Q: What does PBE+D3 give for the neutral Ag_Na defect in LiNaAg2O2 in C2/c, monoclinic (24-atom host supercell, chemical potentials taken from the elemental phases) (remark: doubtful: it includes the strain energy of another functional's geometry)?
A: The defect formation energy is 1.82 eV.

Task: estimate the GGA-PBE result for the neutral H_i defect in GaCCl in P-3m1, trigonal (24-atom host supercell, chemical potentials taken from the elemental phases) (remark: doubtful: it includes the strain energy of another functional's geometry).
Answer: defect formation energy 0.47 eV

Q: What does PET-OMat-S (machine-learned potential) give for the neutral Zn_Cd defect in CdZnSe2 in P-4m2, tetragonal (32-atom host supercell, chemical potentials taken from the elemental phases)?
A: The defect formation energy is -0.15 eV.

Q: What does GGA-PBEsol give for the neutral Cu_i defect in copper aluminium ditelluride in R3m, rhombohedral (28-atom host supercell, chemical potentials taken from the elemental phases)?
A: The defect formation energy is 0.69 eV.

Task: estimate the LAK result for the neutral Va_Ge defect in Mg4SiGe in P4/mmm, tetragonal (24-atom host supercell, chemical potentials taken from the elemental phases) (remark: doubtful: it includes the strain energy of another functional's geometry).
Answer: defect formation energy 2.71 eV

Q: What does GGA-PBEsol give for the neutral Ge_i defect in SnSiGe2 in R3m, rhombohedral (28-atom host supercell, chemical potentials taken from the elemental phases)?
A: The defect formation energy is 2.20 eV.

Q: What does SevenNet-l3i5 (machine-learned potential) give for the neutral H_i defect in beta-trisilicon tetranitride in P6_3/m, hexagonal (supercell size: 28 atoms, chemical potential limit: Si-rich)?
A: The defect formation energy is 1.22 eV.

Q: What does revPBE give for a neutral F interstitial in ZnCo2S4 in Fd-3m (28-atom cell, from the pure elements) (remark: doubtful: it includes the strain energy of another functional's geometry)?
A: The defect formation energy is 0.55 eV.

Task: estimate the MACE-MPA-0 (machine-learned potential) result for the neutral Va_O defect (next to 2 Hf and 1 Sn) in SnHf2SiO8 in Immm, orthorhombic (36-atom host supercell, chemical potentials taken from the elemental phases).
Answer: defect formation energy 4.69 eV

Task: estimate the MACE-MPA-0+D3(BJ) (machine-learned potential) result for a neutral Sn vacancy in cubic BaSnO3 in Pm-3m (40-atom cell, from the pure elements).
Answer: defect formation energy 9.82 eV

Q: What does r2SCAN meta-GGA give for a neutral As-on-P antisite (next to 3 Al and 1 Ga) in Ga2AlPAs2 in Pm (24-atom cell, from the pure elements) (remark: doubtful: it includes the strain energy of another functional's geometry)?
A: The defect formation energy is 0.23 eV.

Q: What does DFT-LDA give for the neutral In_i defect in InGa3Se4 in P3m1, trigonal (32-atom host supercell, chemical potentials taken from the elemental phases) (remark: doubtful: it includes the strain energy of another functional's geometry)?
A: The defect formation energy is 1.39 eV.

Task: estimate the GGA-PBE result for the neutral Va_In defect in AlCu2InO4 in P-3m1, trigonal (32-atom host supercell, chemical potentials taken from the elemental phases).
Answer: defect formation energy 4.82 eV

Q: What does r2SCAN meta-GGA give for the neutral O_i defect in LaYTa2O8 in P2, monoclinic (24-atom host supercell, chemical potentials taken from the elemental phases) (remark: doubtful: it includes the strain energy of another functional's geometry)?
A: The defect formation energy is 1.11 eV.

Task: estimate the LAK result for the neutral P_i defect in Ga4PSb3 in Amm2, orthorhombic (32-atom host supercell, chemical potentials taken from the elemental phases) (remark: doubtful: it includes the strain energy of another functional's geometry).
Answer: defect formation energy 2.37 eV

Q: What does GGA-PBE give for the neutral H_i defect in Cd3Zn2S5 in Cm, monoclinic (30-atom host supercell, chemical potentials taken from the elemental phases)?
A: The defect formation energy is 1.99 eV.